With GGA-PBE, we obtain for NbTaLiNaO₆ (space group C2) (-2% biaxial strain in the (100) plane) a unit-cell edge length a of 5.228 Å, a lattice constant b of 9.548 Å, a c-axis lattice parameter of 5.266 Å, a ρ_calc of 5.121 g/cc, a mean nearest-neighbour (NN) spacing of 2.002 Å and a distance from sodium to the closest atom in its first coordination shell of 2.287 Å.
Calculations on Nb₃TaN₄ (space group P-6m2) (-1.5% uniaxial strain along [0001]) with GGA-PBEsol yield a unit-cell edge length a of 5.881 Å, a c-axis lattice parameter of 2.817 Å, a ρ_calc of 10.15 g/cc, a mean nearest-neighbour (NN) spacing of 2.198 Å, a distance from niobium to the closest atom in its first coordination shell of 2.203 Å and a maximum first-shell Nb–neighbour separation r_max of 2.214 Å.
Experiment gives Fe (alpha, Im-3m) a density of 7.874 g/cm³. With GGA-PBEsol, we obtain for epsilon-Fe a unit-cell edge length a of 2.427 Å, a c-axis lattice parameter of 3.840 Å, a ρ_calc of 9.468 g/cc, a mean nearest-neighbour (NN) spacing of 2.377 Å, a distance from iron to the closest atom in its first coordination shell of 2.377 Å and a maximum first-shell Fe–neighbour separation r_max of 2.427 Å.
With r2SCAN meta-GGA, we obtain for TaTiSiGe (space group Pmmm) (+2% biaxial strain in the (001) plane) a unit-cell edge length a of 3.671 Å, a lattice constant b of 4.740 Å, a c-axis lattice parameter of 7.383 Å, a ρ_calc of 8.518 g/cc, a mean nearest-neighbour (NN) spacing of 2.589 Å and a distance from tantalum to the closest atom in its first coordination shell of 2.630 Å.
With GGA-PBE, we obtain for MnZr₄As (space group P4/mcc) a unit-cell edge length a of 6.501 Å and a c-axis lattice parameter of 5.618 Å.
Calculations on MoIr (space group R-3m) (+3% biaxial strain in the (0001) plane) with GGA-PBEsol yield a unit-cell edge length a of 2.814 Å, a c-axis lattice parameter of 13.34 Å, a ρ_calc of 15.69 g/cc, a mean nearest-neighbour (NN) spacing of 2.754 Å, a distance from iridium to the closest atom in its first coordination shell of 2.754 Å and a maximum first-shell Ir–neighbour separation r_max of 2.814 Å.
Calculations on PtHfS₄ (space group P2/m) (+1.6% uniaxial strain along [001]) with PBE+D3(BJ) yield a unit-cell edge length a of 5.589 Å, a lattice constant b of 3.588 Å, a c-axis lattice parameter of 5.977 Å, a ρ_calc of 6.955 g/cc, a mean nearest-neighbour (NN) spacing of 2.448 Å and a distance from platinum to the closest atom in its first coordination shell of 2.418 Å.
Calculations on In₂Ir₄EuSi₄ (space group I-42m) with PBE+U yield a unit-cell edge length a of 6.975 Å and a c-axis lattice parameter of 8.365 Å.
Calculations on W₂HfCN₂ (space group P3m1) (at 2 GPa) with GGA-PBEsol yield a unit-cell edge length a of 3.134 Å, a c-axis lattice parameter of 17.91 Å, a ρ_calc of 12.78 g/cc and a mean nearest-neighbour (NN) spacing of 1.985 Å.
With PBE+U, we obtain for CsNiBF6 (space group Imma) a unit-cell edge length a of 6.857 Å, a lattice constant b of 7.061 Å and a c-axis lattice parameter of 9.638 Å.
With r2SCAN meta-GGA, we obtain for AlTiBi₂O₆ (space group Fm-3m) (at 3 GPa) a unit-cell edge length a of 7.673 Å, a ρ_calc of 8.656 g/cc, a mean nearest-neighbour (NN) spacing of 2.056 Å, a distance from oxygen to the closest atom in its first coordination shell of 1.882 Å, a maximum first-shell O–neighbour separation r_max of 1.954 Å and a relative volume change of -1.442 %.
Calculations on Ni₆CoMn (space group P4/mmm) (-1.6% biaxial strain in the (001) plane) with GGA-PBEsol yield a unit-cell edge length a of 3.429 Å, a c-axis lattice parameter of 7.131 Å, a ρ_calc of 9.231 g/cc, a mean nearest-neighbour (NN) spacing of 2.425 Å, a distance from nickel to the closest atom in its first coordination shell of 2.425 Å and a maximum first-shell Ni–neighbour separation r_max of 2.500 Å.
Calculations on GdSmIr2B8 (space group I4/mmm) with PBE+U yield a unit-cell edge length a of 7.939 Å and a c-axis lattice parameter of 8.582 Å.
With DFT-LDA, we obtain for Al₃GaAs₃Sb (space group Cm) a unit-cell edge length a of 13.49 Å, a lattice constant b of 4.071 Å, a c-axis lattice parameter of 7.046 Å, a ρ_calc of 4.335 g/cc, a mean nearest-neighbour (NN) spacing of 2.458 Å and a β (conventional cell) of 100.1 deg.
Calculations on HfMoTi (space group Pnma) (at 10 GPa) with GGA-PBE yield a unit-cell edge length a of 5.658 Å, a lattice constant b of 4.466 Å, a c-axis lattice parameter of 8.118 Å, a ρ_calc of 10.44 g/cc, a mean nearest-neighbour (NN) spacing of 2.730 Å and a mean Mo-site bond distance (CN = 9) of 2.806 Å.
In experiments on Cu2O (Pn-3m), a = 4.26 Å (cubic) and the density is 6.1 g/cm³ (Cu2O type, 293 K, X-ray density). With GGA-PBEsol, we obtain for Cu2O (space group Pn-3m) a unit-cell edge length a of 4.232 Å, a ρ_calc of 6.269 g/cc, a mean nearest-neighbour (NN) spacing of 1.833 Å, a distance from oxygen to the closest atom in its first coordination shell of 1.833 Å and a maximum first-shell O–neighbour separation r_max of 1.833 Å.
Calculations on TiZr₂N₃ (space group P-3m1) (-0.5% biaxial strain in the (0001) plane) with GGA-PBEsol yield a unit-cell edge length a of 3.133 Å, a c-axis lattice parameter of 7.714 Å, a ρ_calc of 6.897 g/cc, a mean nearest-neighbour (NN) spacing of 2.203 Å, a distance from titanium to the closest atom in its first coordination shell of 2.155 Å and a maximum first-shell Ti–neighbour separation r_max of 2.155 Å.
In the lab, unstrained Al3Ni2 (P-3m1) shows a density of 4.9 g/cm³. In the lab, unstrained Al3Ni2 (hexagonal, P-3m1) shows a = 4.028, c = 4.891 Å. Calculations on delta-Al3Ni2 (space group P-3m1) (+1.6% uniaxial strain along [0001]) with GGA-PBE yield a unit-cell edge length a of 4.030 Å, a c-axis lattice parameter of 4.985 Å, a ρ_calc of 4.697 g/cc, a mean nearest-neighbour (NN) spacing of 2.458 Å, a distance from nickel to the closest atom in its first coordination shell of 2.440 Å and a maximum first-shell Ni–neighbour separation r_max of 2.751 Å.
With GGA-PBE, we obtain for FeIr6Pt (space group P4/mmm) a unit-cell edge length a of 3.866 Å, a c-axis lattice parameter of 7.677 Å, a ρ_calc of 20.32 g/cc and a mean nearest-neighbour (NN) spacing of 2.697 Å.
Calculations on AlScN₂ (space group P3m1) (-1.2% uniaxial strain along [11-20]) with GGA-PBEsol yield a unit-cell edge length a of 3.322 Å, a c-axis lattice parameter of 5.155 Å, a ρ_calc of 3.393 g/cc, a mean nearest-neighbour (NN) spacing of 1.937 Å, a distance from nitrogen to the closest atom in its first coordination shell of 1.882 Å and a maximum first-shell N–neighbour separation r_max of 2.146 Å.
With DFT-LDA, we obtain for RuCuAl4 (space group Cmmm) (+1% biaxial strain in the (100) plane) a unit-cell edge length a of 4.362 Å, a lattice constant b of 8.401 Å, a c-axis lattice parameter of 4.508 Å, a ρ_calc of 5.479 g/cc, a mean nearest-neighbour (NN) spacing of 2.550 Å and a distance from copper to the closest atom in its first coordination shell of 2.533 Å.
Measurements on InN (P63mc) find a = 3.54, c = 5.71 Å (wurtzite) and a density of 6.88 g/cm³. With GGA-PBE, we obtain for InN a unit-cell edge length a of 3.583 Å, a c-axis lattice parameter of 5.791 Å, a ρ_calc of 6.647 g/cc, a mean nearest-neighbour (NN) spacing of 2.184 Å and a closest interatomic contact involving indium of 2.184 Å.
Experiment gives AlAs (F-43m) a = 5.66 Å (298 K) and a density of 3.76 g/cm³ (zincblende, calculated from lattice parameter). Calculations on AlAs with GGA-PBEsol yield a unit-cell edge length a of 5.681 Å, a ρ_calc of 3.691 g/cc, a mean nearest-neighbour (NN) spacing of 2.460 Å and a closest interatomic contact involving aluminum of 2.460 Å.
As measured, unstrained Be (HCP, P63/mmc) has a density of 1.85 g/cm³ (298 K). As measured, unstrained Be (hexagonal, P63/mmc) has a = 2.285, c = 3.585 Å. With GGA-PBEsol, we obtain for Be (space group P6₃/mmc) (-0.8% biaxial strain in the (0001) plane) a unit-cell edge length a of 2.240 Å, a c-axis lattice parameter of 3.549 Å, a ρ_calc of 1.940 g/cc, a mean nearest-neighbour (NN) spacing of 2.196 Å, a distance from beryllium to the closest atom in its first coordination shell of 2.196 Å and a maximum first-shell Be–neighbour separation r_max of 2.240 Å.